crystal  case  method  remark  result
m-HfO₂(-111) surface, modified from bare by replacing O with 2 F (3.1 nm⁻²)  recoil ejection of HfF from the surface, kick along the outward normal to the group HfF as a whole with ligands that it shared with its neighbours, which has 4 Hf-O, 2 Hf-F and 1 F-Hf bonds to the surface and whose Hf lies 1.78 Å below the highest atom, 1.31 nm² cell at 0 K, one trajectory after a recoil of 16.55 eV, the departing fragment being the kicked atoms with any ligands that hung on them, less any that have broken away  r2SCAN molecular dynamics  may be off, as the trajectory didn't conserve energy well  local magnetic moment of the ejected fragment (atomic spheres) at 14.38 fs 0.00 μB; local magnetic moment of the ejected fragment (atomic spheres) at 26.82 fs 0.00 μB; local magnetic moment of the ejected fragment (atomic spheres) at 43.66 fs 0.00 μB; local magnetic moment of the ejected fragment (atomic spheres) at 63.08 fs 0.00 μB; local magnetic moment of the ejected fragment (atomic spheres) at 88.12 fs 0.00 μB; local magnetic moment of the ejected fragment (atomic spheres) at 116.91 fs 0.00 μB
initially bare Si(100), with buckled dimers (p(2×2)), then modified (added HBr: 6.8 per nm²)  recoil ejection of Br from the surface, kick along the outward normal to the Br atom, which has 1 Br-Si bond to the surface and is outermost, 1.18 nm² cell at 0 K, one trajectory after a recoil of 4.076 eV, the departing fragment being the kicked atoms with any ligands that hung on them, less any that have broken away  r2SCAN molecular dynamics  may be off, as the trajectory didn't conserve energy well  local magnetic moment of the ejected fragment (atomic spheres) at 18.39 fs 0.00 μB; local magnetic moment of the ejected fragment (atomic spheres) at 35.99 fs 0.00 μB; local magnetic moment of the ejected fragment (atomic spheres) at 57.99 fs 0.00 μB; local magnetic moment of the ejected fragment (atomic spheres) at 88.79 fs 0.00 μB; local magnetic moment of the ejected fragment (atomic spheres) at 126.19 fs 0.00 μB; local magnetic moment of the ejected fragment (atomic spheres) at 394.59 fs 0.08 μB
rearranged form of amorphous InGaZnO4 with OH, then modified (OH replaced by Br: 6.9 per nm²)  recoil ejection of ZnBr from the surface, kick along the outward normal to the group ZnBr as a whole with ligands that it shared with its neighbours, which has 2 Zn-O, 1 Zn-Br, 1 Br-In and 1 Br-Zn bonds to the surface and whose Zn lies 1.66 Å below the highest atom, 1.16 nm² cell at 0 K, one trajectory after a recoil of 4.775 eV, the departing fragment being the kicked atoms with any ligands that hung on them, less any that have broken away  r2SCAN molecular dynamics  may be off, as the trajectory didn't conserve energy well; a learned potential made the glass  local magnetic moment of the ejected fragment (atomic spheres) at 584.03 fs 0.00 μB; local magnetic moment of the ejected fragment (atomic spheres) at 638.02 fs 0.00 μB